Within DFT (r2SCAN), the (100) Sc2Tc3Si4 surface [P21/c] is found to have a surface formation energy of 1.90 J/m^2. The (10-11) surface of Zr6NiGa2 [P-62m] was studied in DFT (r2SCAN), where its surface formation energy equals 1.89 J/m^2. The (101) surface of ZrPtSi [Pnma] was studied in DFT (r2SCAN), where its surface formation energy equals 2.17 J/m^2. Within DFT (r2SCAN), the (311) Ti3V3C surface [Fd-3m] is found to have a surface formation energy of 2.29 J/m^2. Within DFT (r2SCAN), the (010) Na2MnSe2 surface [Ibam] is found to have a surface formation energy of 0.27 J/m^2. the (103) LaPd2GaSi surface [P4/nmm] was studied in DFT (r2SCAN), where its surface formation energy equals 1.23 J/m^2. Within DFT (r2SCAN), the (102) BeGa2SiN4 surface [I-42m] is found to have a surface formation energy of 2.29 J/m^2. the (120) AlGe surface [P21/c] was studied in DFT (r2SCAN), where its surface formation energy equals 0.73 J/m^2. the (01-3) Ni7Pt4 surface [P-1] was studied in DFT (r2SCAN), where its surface formation energy equals 1.80 J/m^2. Within DFT (r2SCAN), the (11-2) CuAs2O6 surface [C2/m] is found to have a surface formation energy of 0.72 J/m^2. Within DFT (r2SCAN), the (11-20) surface of NiAuBi2 [P-3m1] (no spin) is found to have a surface formation energy of 0.65 J/m^2. Within r2SCAN+rVV10, the (101) La2ZnBi4 surface [P-4m2] is found to have a surface formation energy of 0.86 J/m^2.